Calculated properties

crystal, case, method, lowest Wiberg bond order from W to Cl, highest Wiberg bond order from W to Cl, Wiberg bond order from W to oxo, lowest Wiberg bond order from W to water, highest Wiberg bond order from W to water
[WO2Cl2(H2O)2] species in an aqueous medium, "distorted octahedral, singlet", ωB97M-V/SMD//B3LYP-D4 with no outer waters, 0.67, 0.68, 1.78, 0.22, 0.24